Q: What does r²SCAN give for Hf2SbAs in Amm2 (remark: the magnetic order is undecided)?
A: The largest atomic moment is 0.06 μB, the magnetisation is 0.02 T, the size of the spin polarisation at Fermi level is 7 % and the lead of parallel spins over the best other order is 1 meV per magnetic atom.